Calculated properties

Q: What does r2SCAN give for N-site B (BN) in cubic antiperovskite PdCu$_3$N (on 1 of 7 sublattice sites)?
A: The electronic DOS in a window of about ±0.4 eV centered on the Fermi energy is 0.184 states/eV per atom.

Q: What does r2SCAN give for HfZrN (No. 156)?
A: The electronic DOS in a window of about ±0.4 eV centered on the Fermi energy is 0.663 states/eV per atom.

Q: What does optPBE-vdW give for In-site Si (SiIn) (site 3 of 6) in In$_3$N$_2$P (No. 156) (on 1 of 18 sublattice sites)?
A: The electronic DOS in a window of about ±0.4 eV centered on the Fermi energy is 0.074 states/eV per atom.

Task: estimate the HSE12s result for Sn substituting for Zn (6-fold site) in Zr3Zn3N (Fd-3m) (1 in 12).
Answer: electronic DOS in a window of about ±0.4 eV centered on the Fermi energy 0.520 states/eV per atom

Task: estimate the r2SCAN result for B-site Al (AlB) in hR24-WB$_3$ (on 1 of 24 sublattice sites).
Answer: electronic DOS in a window of about ±0.4 eV centered on the Fermi energy 0.107 states/eV per atom

Task: estimate the PBEsol result for a neutral vacancy on the Pd sublattice (VPd) (site 1 of 3) in Sr$_2$Pd$_4$SnSb$_3$ (No. 115) (30-atom host supercell).
Answer: electronic DOS in a window of about ±0.4 eV centered on the Fermi energy 0.498 states/eV per atom

Task: estimate the LDA result for In substituting for Ge (InGe) in Cu2 Ge1 S2 Te2 Zn1 (Fmm2) (1 in 4).
Answer: electronic DOS in a window of about ±0.4 eV centered on the Fermi energy 0.202 states/eV per atom

Q: What does r2SCAN give for a neutral vacancy on the Pd sublattice (VPd) (site 5 of 5) in Pd$_{12}$In$_3$Sn (No. 123) (32-atom host supercell)?
A: The electronic DOS in a window of about ±0.4 eV centered on the Fermi energy is 0.634 states/eV per atom.

Q: What does MS-B86bl give for Mg$_3$ScNi$_4$ (No. 123) (remark: doubtful: the average over energy may be far from the value at the Fermi level itself, and can even change the other way)?
A: The electronic DOS in a window of about ±0.4 eV centered on the Fermi energy is 0.532 states/eV per atom.

Task: estimate the PBEsol result for MoRu$_4$Ni$_3$ (No. 25).
Answer: electronic DOS in a window of about ±0.4 eV centered on the Fermi energy 1.175 states/eV per atom

Q: What does r2SCAN give for Rh$_2$PtNi (No. 123)?
A: The electronic DOS in a window of about ±0.4 eV centered on the Fermi energy is 1.141 states/eV per atom and the largest atomic spin magnetic moment is 1.020 μB.

Task: estimate the r2SCAN+rVV10 result for a neutral vacancy on the Ag sublattice (VAg) in AuAg$_4$In$_7$ (No. 38) (24-atom host supercell).
Answer: electronic DOS in a window of about ±0.4 eV centered on the Fermi energy 0.375 states/eV per atom

Q: What does r2SCAN give for Rh-site Ni (NiRh) in Mn$_3$RhN (No. 115) (on 1 of 8 sublattice sites)?
A: The electronic DOS in a window of about ±0.4 eV centered on the Fermi energy is 0.445 states/eV per atom, the total spin magnetic moment of the cell is 0.062 μB, the largest atomic spin magnetic moment is 3.336 μB and the electron spin polarization in an energy window around E$_F$ is 0.33 %.

Task: estimate the BEEF-vdW result for a neutral vacancy on the Co sublattice (VCo) (site 1 of 2) in Hf$_4$IrCo$_3$ (No. 166) (32-atom host supercell).
Answer: electronic DOS in a window of about ±0.4 eV centered on the Fermi energy 0.773 states/eV per atom, electron spin polarization in an energy window around E$_F$ 12.66 %, total spin magnetic moment of the cell 11.87 μB and largest atomic spin magnetic moment 1.234 μB

Task: estimate the PBEsol result for fluorite-type AuIn$_2$.
Answer: electronic DOS in a window of about ±0.4 eV centered on the Fermi energy 0.320 states/eV per atom

Task: estimate the PBEsol result for a neutral vacancy on the Ga sublattice (VGa) in ordered FeGa$_{0.5}$Al$_{0.5}$ (No. 225) (32-atom host supercell).
Answer: electronic DOS in a window of about ±0.4 eV centered on the Fermi energy 1.006 states/eV per atom, electron spin polarization in an energy window around E$_F$ -32.54 % and largest atomic spin magnetic moment 1.730 μB

Task: estimate the HSE06 result for Mg-site In (InMg) in CaMg$_2$Pt (No. 62) (on 1 of 16 sublattice sites).
Answer: electronic DOS in a window of about ±0.4 eV centered on the Fermi energy 0.400 states/eV per atom

Task: estimate the TPSS result for W-site vanadium (next to 6 S) in NbW$_3$S$_6$Se$_2$ (No. 44) (on 1 of 6 sublattice sites).
Answer: electronic DOS in a window of about ±0.4 eV centered on the Fermi energy 0.356 states/eV per atom

Task: estimate the TM result for Ag$_7$Al (No. 47).
Answer: electronic DOS in a window of about ±0.4 eV centered on the Fermi energy 0.276 states/eV per atom

Task: estimate the HSE06 result for Zr substituting for Sc (4-fold site) in Sc5Si2Sb (Fmmm) (1 in 20).
Answer: electronic DOS in a window of about ±0.4 eV centered on the Fermi energy 0.833 states/eV per atom

Q: What does r2SCAN+D3(BJ) give for Zr substituting for Ta (4-fold site) in Ta10Ge5Si (F222) (1 in 20)?
A: The electronic DOS in a window of about ±0.4 eV centered on the Fermi energy is 0.313 states/eV per atom.

Q: What does vdW-DF2 give for Ti2CrIr (P4/mmm)?
A: The electronic DOS in a window of about ±0.4 eV centered on the Fermi energy is 0.872 states/eV per atom.

Task: estimate the r2SCAN result for a neutral Nb vacancy (site 3 of 3) in Nb7Rh (R-3m) (32-atom cell).
Answer: electronic DOS in a window of about ±0.4 eV centered on the Fermi energy 0.902 states/eV per atom

Q: What does PBEsol give for C-site N (NC) (next to 3 Hf and 3 Ti) in HfWTi$_2$C$_4$ (No. 166) (on 1 of 16 sublattice sites) (remark: doubtful: the cells may differ in a second way, such as a distortion that only some of them made, so their differences needn't come from the stated change)?
A: The electronic DOS in a window of about ±0.4 eV centered on the Fermi energy is 0.274 states/eV per atom.

Q: What does PBEsol give for Ti-site Mo (MoTi) in Ti$_2$Nb$_3$Ge$_3$ (No. 193) (on 1 of 8 sublattice sites)?
A: The electronic DOS in a window of about ±0.4 eV centered on the Fermi energy is 0.858 states/eV per atom.

Q: What does r2SCAN-L give for a neutral vacancy on the As sublattice (VAs) in ScNi$_4$As$_2$ (No. 136) (28-atom host supercell)?
A: The electronic DOS in a window of about ±0.4 eV centered on the Fermi energy is 0.806 states/eV per atom.

Q: What does LDA give for F substituting for B in AlB2 (P6/mmm) (1 in 36)?
A: The electronic DOS in a window of about ±0.4 eV centered on the Fermi energy is 0.126 states/eV per atom.

Task: estimate the LDA result for CaCo$_2$SiP (No. 107).
Answer: electronic DOS in a window of about ±0.4 eV centered on the Fermi energy 0.643 states/eV per atom

Q: What does rev-vdW-DF2 give for ZrSn$_3$Se$_8$ (No. 10)?
A: The electronic DOS in a window of about ±0.4 eV centered on the Fermi energy is 0.294 states/eV per atom.

Q: What does r2SCAN give for PdAu$_4$ (No. 87)?
A: The electronic DOS in a window of about ±0.4 eV centered on the Fermi energy is 0.304 states/eV per atom.

Q: What does r2SCAN give for ZrTiGeSi$_3$ (No. 20)?
A: The electronic DOS in a window of about ±0.4 eV centered on the Fermi energy is 0.354 states/eV per atom.

Q: What does HSE06 give for Sb substituting for Si in Ti3C2Si (P63/mmc) (1 in 8)?
A: The electronic DOS in a window of about ±0.4 eV centered on the Fermi energy is 0.255 states/eV per atom.